At the GGA-PBEsol level, VB (Pnma) (remark: without LO-TO splitting) shows a highest zone-center phonon of 801 cm-1.